First-principles data

When a pair made of an O vacancy defect and La replacing Hf in baddeleyite-type hafnium(IV) oxide (charge -1, on the O site with 3 Hf at 2.04 to 2.14 Å, atom: Hf with 6 O at 2.03 to 2.28 Å, 2.2 Å from the defect) is calculated with r2SCAN ΔSCF (remark: such values missed their lab check, which had only other elements; the frozen core may make Hf's shifts 10 to 20% too large), the change in hafnium 4f binding energy from its perfect-crystal value is -1.18 eV, the initial-state Hf 4f binding-energy shift with respect to the pristine crystal is -0.69 eV and the final-state contribution to the Hf 4f core-level shift relative to the perfect crystal is -0.49 eV.